{"formula": "Ti2GeSi3", "sg": "Pmm2", "xc": "HSE", "formation energy [eV/atom]": -0.34}